## AgInTe2 [I-42d], +2.25% uniaxial strain along [110], other dimensions held
HSE06 results
calculated smallest direct gap: 0.935 eV
energy relative to the unstrained cell: 3.275 meV/atom
uniaxial stress, positive in tension: 1.345 GPa
measured: unstrained AgInTe2 (I-42d): smallest direct gap = 1.12 eV (300 K, absorption)